Simulation summary

transition-state theory on ωB97M(2)//PBE0-D3(BJ) gives the gas-phase reaction Pd(hfac)2 + HF → PdF(hfac) + Hhfac (hfac: hexafluoroacetylacetonato) (remark: not checked against measurements; the saddle lies below the separated products; the barrier from the reactants' complex may be much higher) a log10 of the reaction frequency per molecule (s⁻¹) in 100 Pa of co-reactant at 200 °C of -9.9, a log10 of the reaction frequency per molecule (s⁻¹) in 100 Pa of co-reactant at 300 °C of -6.2 and a log10 of the reaction frequency per molecule (s⁻¹) in 100 Pa of co-reactant at 400 °C of -3.7. transition-state theory on r2SCAN-D4//PBE0-D3(BJ) gives the gas-phase reaction Sn(OiPr)4 + HF → SnF(OiPr)3 + iPrOH (remark: not checked against measurements; the saddle lies below the separated products; the reactants first form a complex; the barrier from the reactants' complex may be much higher; at the collision or kT/h limit) a log10 of the reaction frequency per molecule (s⁻¹) in 100 Pa of co-reactant at 200 °C of 6.9 and a log10 of the reaction frequency per molecule (s⁻¹) in 100 Pa of co-reactant at 300 °C of 6.9. transition-state theory on ωB97M(2)//PBE0-D3(BJ) predicts that the gas-phase reaction Si(NEt2)4 + NH3 → Si(NH2)(NEt2)3 + HNEt2 (remark: not checked against measurements; the barrier from the reactants' complex may be much higher) has a log10 of the reaction frequency per molecule (s⁻¹) in 100 Pa of co-reactant at 200 °C of -18.8, a log10 of the reaction frequency per molecule (s⁻¹) in 100 Pa of co-reactant at 300 °C of -15.2 and a log10 of the reaction frequency per molecule (s⁻¹) in 100 Pa of co-reactant at 400 °C of -12.6. transition-state theory on ωB97M(2)//ωB97M-V predicts that the gas-phase reaction InBr3 + HF → InFBr2 + HBr (remark: not checked against measurements; the saddle lies below the separated products; a lower saddle may have been missed; the barrier from the reactants' complex may be much higher) has a log10 of the reaction frequency per molecule (s⁻¹) in 100 Pa of co-reactant at 200 °C of -0.5, a log10 of the reaction frequency per molecule (s⁻¹) in 100 Pa of co-reactant at 300 °C of 0.5 and a log10 of the reaction frequency per molecule (s⁻¹) in 100 Pa of co-reactant at 400 °C of 0.9. transition-state theory on ωB97M-V//PBE0-D3(BJ) predicts that the gas-phase reaction RuCl3 + SiH4 → RuHCl2 + SiH3Cl (remark: not checked against measurements; unsure, as CCSD(T) disagrees; the reactants first form a complex; oxidative addition wasn't searched) has a log10 of the reaction frequency per molecule (s⁻¹) in 100 Pa of co-reactant at 200 °C of 4.1, a log10 of the reaction frequency per molecule (s⁻¹) in 100 Pa of co-reactant at 300 °C of 3.9 and a log10 of the reaction frequency per molecule (s⁻¹) in 100 Pa of co-reactant at 400 °C of 3.7. transition-state theory on ωB97M-V//PBE0-D3(BJ) predicts that the gas-phase reaction SiMe3(NC4H8) + H2O → SiMe3(OH) + pyrrolidine (NC4H8: pyrrolidino) (remark: not checked against measurements; the barrier from the reactants' complex may be much higher) has a log10 of the reaction frequency per molecule (s⁻¹) in 100 Pa of co-reactant at 200 °C of -7.1, a log10 of the reaction frequency per molecule (s⁻¹) in 100 Pa of co-reactant at 300 °C of -5.6 and a log10 of the reaction frequency per molecule (s⁻¹) in 100 Pa of co-reactant at 400 °C of -4.4. transition-state theory on ωB97M(2)//PBE0-D3(BJ) gives the gas-phase reaction SnMe(NMe2)3 + H2O → Sn(NMe2)3(OH) + CH4 (remark: not checked against measurements; the barrier from the reactants' complex may be much higher) a log10 of the reaction frequency per molecule (s⁻¹) in 100 Pa of co-reactant at 200 °C of -13.2, a log10 of the reaction frequency per molecule (s⁻¹) in 100 Pa of co-reactant at 300 °C of -10.5 and a log10 of the reaction frequency per molecule (s⁻¹) in 100 Pa of co-reactant at 400 °C of -8.5. transition-state theory on CCSD(T)//PBE0-D3(BJ) predicts that the gas-phase reaction Mn(MeCp)(CO)3 + NH3 → Mn(NH2)(CO)3 + MeCpH (remark: not checked against measurements; the saddle lies below the separated products; a large T1 diagnostic; the barrier from the reactants' complex may be much higher) has a log10 of the reaction frequency per molecule (s⁻¹) in 100 Pa of co-reactant at 200 °C of -24.3, a log10 of the reaction frequency per molecule (s⁻¹) in 100 Pa of co-reactant at 300 °C of -19.6 and a log10 of the reaction frequency per molecule (s⁻¹) in 100 Pa of co-reactant at 400 °C of -16.3. transition-state theory on PBE0-D3(BJ) gives the gas-phase reaction Zn(OEt)2 + HF → ZnF(OEt) + EtOH (remark: not checked against measurements; the saddle lies below the separated products; the reactants first form a complex; the barrier from the reactants' complex may be much higher; at the collision or kT/h limit) a log10 of the reaction frequency per molecule (s⁻¹) in 100 Pa of co-reactant at 300 °C of 6.9. transition-state theory on ωB97M-V//PBE0-D3(BJ) gives the gas-phase reaction Si(NMe2)4 + H2O → Si(NMe2)3(OH) + HNMe2 (remark: not checked against measurements; the barrier from the reactants' complex may be much higher) a log10 of the reaction frequency per molecule (s⁻¹) in 100 Pa of co-reactant at 200 °C of -9.5, a log10 of the reaction frequency per molecule (s⁻¹) in 100 Pa of co-reactant at 300 °C of -7.5 and a log10 of the reaction frequency per molecule (s⁻¹) in 100 Pa of co-reactant at 400 °C of -6.0. transition-state theory on r2SCAN-D4//PBE0-D3(BJ) gives the gas-phase reaction SnMe(NMe2)3 + NH3 → SnMe(NH2)(NMe2)2 + HNMe2 (remark: not checked against measurements; the barrier from the reactants' complex may be much higher) a log10 of the reaction frequency per molecule (s⁻¹) in 100 Pa of co-reactant at 200 °C of -1.6, a log10 of the reaction frequency per molecule (s⁻¹) in 100 Pa of co-reactant at 300 °C of -0.9 and a log10 of the reaction frequency per molecule (s⁻¹) in 100 Pa of co-reactant at 400 °C of -0.4. transition-state theory on CCSD(T)//PBE0-D3(BJ) gives the gas-phase reaction Rh(C5Me5)(chd) + H2 → RhH(chd) + C5Me5H (chd: 1,3-cyclohexadiene) (remark: not checked against measurements; the saddle lies below the separated products; oxidative addition wasn't searched) a log10 of the reaction frequency per molecule (s⁻¹) in 100 Pa of co-reactant at 200 °C of -18.4, a log10 of the reaction frequency per molecule (s⁻¹) in 100 Pa of co-reactant at 300 °C of -13.6 and a log10 of the reaction frequency per molecule (s⁻¹) in 100 Pa of co-reactant at 400 °C of -11.1.